Simulation summary

DFT-r2SCAN predicts that the (100) GdCu4In surface (F-43m) (half a plane of Gd termination above 2 Cu) has a surface energy per unit area of 1.5 J/m². r²SCAN with HSE06 band edges gives the Rb self-interstitial in CsRb2CdH5 (I4/mcm) (in equilibrium with the competing phases the host would decompose into) a formation energy ΔEf with the Fermi level at the center of the bandgap of 1.43 eV. r²SCAN+rVV10 with HSE06 band edges predicts that a C dopant on an O site in β-lead(II) oxide has an unpaired-electron count n_unp at a net charge of +4 of 0.00, an unpaired-electron count n_unp at a net charge of +3 of 1, an unpaired-electron count n_unp at a net charge of 0 of 0.00, an unpaired-electron count n_unp at a net charge of -1 of 1 and an unpaired-electron count n_unp at a net charge of -2 of 0.00. PBE0 gives an O dopant on a N site next to a H interstitial in c-boron nitride a binding energy ((O_N–H_i)^{+2} from O_N^{+1} + H_i^{+1}, positive = bound) of -0.64 eV and a binding energy ((O_N–H_i)^{0} from O_N^{+1} + H_i^{-1}, positive = bound) of 2.31 eV. r²SCAN with HSE06 band edges predicts that a Sm dopant on a Ca site in tricalcium tungstate (R-3) (defect formation energy minimized over growth conditions) (remark: further charges may be stable) has a formation energy ΔEf with the Fermi level at the center of the bandgap of -0.97 eV. DFT-HSE06 gives a Mg dopant on a Zn site next to a N dopant on an O site in wurtzite zinc oxide a total magnetization for charge state q = 0 of 1 μB and a total magnetization for charge state q = -1 of 0 μB. DFT-HSE06 gives a random alloy of Zn0.25Mg0.75GeAs2 (I-42d) a calculated Eg (with SOC) of 1.28 eV and a calculated band-gap bowing of 0.31 eV. DFT-HSE06 gives a Be dopant on an Al site next to a Be dopant on an Al site in zincblende aluminum arsenide (remark: shallow levels aren't counted) a most positive stable net charge of 0 e and a lowest stable charge state of -2 e.